DFT results

crystal	case	method	remark	Si 2p core-level binding-energy shift ΔE_B from the average peak position inside the pristine silicon [eV]
1.5% biaxially compressed SiO2/Si(001)	Si atom (bonded to 3 Si at 2.34 to 2.40 Å; 3.5 Å from the defect's centre; 7.6 Å into the Si from the interface) at a Si vacancy (charge -1; spin moment 1 μB; 7.7 Å into the Si from the interface) in a stack	r²SCAN ΔSCF on HSE06 geometries	atoms' shifts narrowly missed their lab check; one small model of the interface; the mean of any spin-split line; the frozen core made Si's shifts 12% too large in test molecules; not converged with the cell's size	-0.73